Calculated properties

| Crystal | Case | Functional | Shortest Cu–Cu bond length [Å] | Longest Cu-Cu bond distance [Å] | Cu–O bond length to the adsorbate [Å] |
|---|---|---|---|---|---|
| bare Cu(111) | surface Cu atom (bonded to 9 Cu, and to O of the adsorbate; 0.1 Å above the adsorbate-free surface's top heavy atom; one of 2 alike) beside intact adsorbed HCHO, coverage 1.14 per nm² | r²SCAN+rVV10 | 2.49 | 2.65 | 2.05 |